Simulation summary

We ran r²SCAN on decohesion at a (111) layer of nickel atoms substituting for copper in Cu (Fm-3m) (4.52 Ni per nm² or 1 per 4 primitive cells of the plane, neutral cell, cut between atomic planes 2.06 Å apart) (remark: not checked against measurements) and found that its change in the rigid work of separation per Ni atom (from the pure crystal's) is 0.27 eV, its peak traction (in rigid separation) is 23.9 GPa and its relative change in the peak traction (from the pure crystal's) is 7.5 %.